First-principles data

| Formula | Space group | Functional | Remark | Mean electron effective mass [m_e] |
|---|---|---|---|---|
| ordered Ga<sub>0.2</sub>Al<sub>0.8</sub>P<sub>0.4</sub>As<sub>0.6</sub> | Imm2 | PBEsol | doubtful | 0.37 |
| PbSnSTe | P2<sub>1</sub>/m | r2SCAN | doubtful | 0.18 |